First-principles data

Calculations on CdZn3K4O6 [P1] with MACE-MPA-0 (machine-learned potential) yield a formation energy per atom of -1.4 eV/atom.
Calculations on PbZrS3 [Pnma] with DFT-r2SCAN (remark: doubtful: it includes the strain energy of another functional's geometry) yield a formation energy per atom of -1.3 eV/atom.